Simulation summary

Compound; Symmetry; Functional; Theoretical lowest direct band-gap energy E_dir [eV]
Al₃InSb₄; Cm; TASK; 1.915